{"compound": "solid C9H27ClGe4 (SMILES [CH3][Ge]([CH3])([CH3])[Ge]([Cl])([Ge]([CH3])([CH3])[CH3])[Ge]([CH3])([CH3])[CH3])", "system": "molecular crystal, space group Pa-3, 8 formula units per primitive cell, hypothetical packing copied from the Si analogue", "method": "r2SCAN-D4//rev-vdW-DF2", "remark": "the same calculation in rev-vdW-DF2 missed its lab check on differences between like compounds", "E_sub (no ZPE or thermal corrections) [kJ mol⁻¹]": 92.5, "approximate solid-to-gas enthalpy change at 298 K (static energy change − 2RT) [kJ mol⁻¹]": 87.5, "static sublimation energy (D4 dispersion term only) [kJ mol⁻¹]": 61.3}